Simulation summary

intermetallic Ti2ZrRh (P4/mmm, #123) was studied in GGA-PBEsol, where its θD from elastic constants equals 335.9 K. intermetallic Hf4PtCu (P4/mmm, #123) was studied in r²SCAN, where its DOS within ~0.2 eV of EF equals 0.576 states/eV per atom. BaCaAu2P2 (P-3m1) was studied in PET-MAD-S 1.6 (machine-learned potential), where its compression modulus equals 66 GPa. Within PBE0, TeSe7O18 (R3) (remark: doubtful: it includes the strain energy of another functional's geometry) is found to have an enthalpy of mixing ΔH_mix from the R-3 end members Te4O9 and Se4O9 of -45.64 meV/atom. Within PET-MAD-S 1.6 (machine-learned potential), Cu6Al2B (Fm-3m) is found to have an E_form of 0.0 eV/atom. Within GGA-PBEsol, the zirconium vanadium nitride ZrVN2 (P-6, #174) is found to have a c33 of 514.3 GPa, a c44 of 119.1 GPa, a Poisson's ratio from the Hill-averaged bulk and shear moduli of 0.289, an isotropic aggregate VP of 8.067 km/s, a transverse wave speed cT in a polycrystalline solid of 4.393 km/s and a θD from elastic constants of 658.1 K. Within WC, NaAuICl (R3m, #160) is found to have a CBM effective mass of 0.46 m_0. Na6S2Se (I4/mmm) was studied in DD-RSH-CAM, where its calculated band gap equals 4.3 eV. Within PET-MAD-S 1.6 (machine-learned potential), Sn2GeSi (Fmm2) (-1.5% biaxial strain in the (100) plane) is found to have an atomic volume of 29 Å³ per atom. the potassium sodium oxide KNa3O2 (P-4m2, #115) was studied in r²SCAN, where its atomic volume equals 16 Å³ per atom. intermetallic Hf2MnFeRu4 (I4/mmm, #139) (keeping the Ta2MnFeRu4 lattice) was studied in r²SCAN, where its mean nearest-neighbor separation equals 2.668 Å and its mean distance d_avg of the 8 nearest atoms from the Hf site equals 2.668 Å. GaBNP (P3m1, #156) (8 GPa) was studied in r²SCAN (remark: without LO-TO splitting), where its ω_max(Γ) equals 912 cm^-1.